Computed values

According to DFT-PBE, tetragonal Pd2MgDy2 (P4/mbm, tetragonal) has a volume of 22.4 Å³/atom.
At the DFT-HSE06 level, monoclinic Re3KO2N4 (Cm, monoclinic) shows a computed least direct gap of 0.87 eV.